Task: estimate the DFT-PBEsol result for Sr3V2O8(100) [C2, No. 5] (13.1-Å-thick slab).
Answer: surface energy 0.70 J/m²

Task: estimate the DFT (LDA) result for a (001) surface slab of Nb (approx. thickness 14 Å, Mo instead of the outermost Nb).
Answer: work function 4.64 eV

Q: What does DFT-PBEsol give for CsRhSe2 [P-3m1, No. 164]?
A: The computed smallest direct gap is 1.062 eV.

Q: What does N12 give for In4AlP4Sb [Imm2, No. 44] (remark: doubtful: it includes the strain energy of another functional's geometry)?
A: The energy of formation is -0.16 eV per atom.

Task: estimate the DFT-PBEsol result for Sc5Pt4Ga [P4/mmm, No. 123].
Answer: volume 17.5 Å³ per atom

Q: What does DFT-PBEsol give for the Al_Si defect (site 2 of 4) in Sn4Si4C5Ge3 [P1, No. 1] (1 in every 8 substituted) (remark: doubtful)?
A: The substitution energy is -0.23 eV.

Q: What does PBE0 give for stannite Cu2ZnSnSe4?
A: The computed widest gap near the Fermi level is 1.338 eV and the computed gap between filled and empty levels is 1.338 eV.
Experiment gives Cu2ZnSnSe4 (tetragonal, I-4) a band gap of 1.0 eV.

Q: What does rVV10 give for InGeTe3 [R-3]?
A: The shear modulus (Hill average) is 12.71 GPa, the Young's modulus (Hill average) is 33.01 GPa, the elastic constant C11 is 63.55 GPa, the elastic constant C12 is 24.42 GPa, the elastic constant C13 is 13.83 GPa and the elastic constant C33 is 32.42 GPa.